Calculations on CaRh2O4 (space group P21/m) with DFT (r2SCAN) yield a total magnetic moment per atom of 0.00 μB/atom.

Calculations on K3SbI (space group C2/m) with r²SCAN+rVV10 yield a total magnetic moment per atom of 0.00 μB/atom.

Calculations on Zn2P2S6 (space group C2/m) with r²SCAN+D4 yield a total magnetic moment per atom of 0.00 μB/atom.

Calculations on ZnMo2O7 (zinc molybdenum oxide) (space group P2_1) with DFT (r2SCAN) yield a total magnetic moment per atom of 0.00 μB/atom.

Calculations on TmPdGe (thulium palladium germanide) (space group Imm2) with DFT (r2SCAN) (remark: 4f moments left out) yield a total magnetic moment per atom of 0.00 μB/atom.

Calculations on La2PO2 (space group Cmce) with DFT (r2SCAN) yield a total magnetic moment per atom of 0.00 μB/atom.

Calculations on Pb2BiO2(PO4) (space group Pnma) with DFT (r2SCAN) yield a total magnetic moment per atom of 0.00 μB/atom.

Calculations on AcBeGe (actinium beryllium germanide) (space group P6_3/mmc) with r²SCAN+rVV10 yield a total magnetic moment per atom of 0.20 μB/atom.

Calculations on CsSb4O6I (space group P6/mmm) with r²SCAN+rVV10 yield a total magnetic moment per atom of 0.00 μB/atom.

Calculations on Tl2Cu2GeS4 (space group C2) with HSE06+D3 yield a total magnetic moment per atom of 0.00 μB/atom.

Calculations on Y3InN (space group Pm-3m) with DFT-PBE yield a total magnetic moment per atom of 0.00 μB/atom.

With DFT (r2SCAN), we obtain for MgCd3Cl8 (magnesium cadmium chloride) (space group R-3m) a total magnetic moment per atom of 0.00 μB/atom.

With DFT (r2SCAN), we obtain for TiPt5P (titanium platinum phosphide) (space group P4/mmm) (remark: the magnetic order is undecided) a total magnetic moment per atom of 0.00 μB/atom.

With r²SCAN+rVV10, we obtain for ReO3-type uranic oxide a total magnetic moment per atom of 0.00 μB/atom.

With r²SCAN+rVV10, we obtain for YOs2Si2 (space group I4/mmm) a total magnetic moment per atom of 0.00 μB/atom.

Calculations on Ti6Ge5 (titanium germanide) (space group Ibam) with DFT (r2SCAN) yield a total magnetic moment per atom of 0.00 μB/atom.

Calculations on indium monobromide (space group Fm-3m) with DFT (r2SCAN) yield a total magnetic moment per atom of 0.00 μB/atom.

With DFT (r2SCAN), we obtain for intermetallic TbNiAl (space group P-62m) (remark: 4f moments left out) a total magnetic moment per atom of 0.00 μB/atom.

Calculations on YGaI (yttrium gallium iodide) (space group P-3m1) with r²SCAN+rVV10 yield a total magnetic moment per atom of 0.00 μB/atom.

Calculations on intermetallic LiCa (space group Pm-3m) with r²SCAN+rVV10 yield a total magnetic moment per atom of 0.00 μB/atom.

Calculations on Ni6Sn2GeSi (space group Pmm2) with DFT-PBEsol yield a total magnetic moment per atom of 0.00 μB/atom.

With HSE06+D3, we obtain for CsAs4O6F (space group P6/mmm) a total magnetic moment per atom of 0.00 μB/atom.

Calculations on SrRh2 (space group Fd-3m) with DFT (r2SCAN) yield a total magnetic moment per atom of 0.16 μB/atom.

With DFT-PBEsol, we obtain for PbGe(BO3)2 (space group R-3) a total magnetic moment per atom of 0.00 μB/atom.